DFT results

- triclinic ordered Ta1.5Nb0.5O5 (P1, no. 1), +1.5% uniaxial strain along [100]: DD-RSH-CAM calculated E_g 5.22 eV
- Mg5HgSTe5 (Pmm2): HSE06 calculated E_g 2.13 eV
- trigonal Ga3AlNAs3 (P3m1, no. 156): HSE06 calculated E_g 0.00 eV
- cubic Mg6SnSiNF (F-43m, no. 216), -2.4% uniaxial strain along [111], other dimensions held: vdW-DF3-opt1 calculated E_g 0.00 eV
- monoclinic GaBNP (C2/m, no. 12): HSE06 calculated E_g 2.09 eV
- gamma-SeO2 (Pmc21), -3% biaxial strain in the (001) plane: TASK calculated E_g 4.54 eV
- monoclinic Fe2Pt3Ni3 (Cm, no. 8): PBEsol+DMFT calculated E_g 0.00 eV
- Bi2Sb2STe5 (P2/m), +1.5% biaxial strain in the (001) plane: r2SCAN calculated E_g 0.20 eV
- CaYLi2In2 (P-3m1): HSE06 calculated E_g 0.00 eV
- orthorhombic InSnBi (Pnma, no. 62): HSE06 calculated E_g 0.00 eV
- tetragonal Ir2PtNi (I-4m2, no. 119): HSE06 calculated E_g 0.00 eV
- monoclinic CH3Br (P21/c, no. 14): HISS+SOC calculated E_g 6.22 eV
- cubic CSe2 (Pa-3, no. 205): HSE06+D3 calculated E_g 3.55 eV
- hexagonal LiTaTe2 (P63/mmc, no. 194): WC calculated E_g 0.54 eV
- rhombohedral ScRh2Ga4 (R-3m, no. 166): rVV10 calculated E_g 0.00 eV
- cubic Mo3Hg (Pm-3n, no. 223): PBEsol calculated E_g 0.00 eV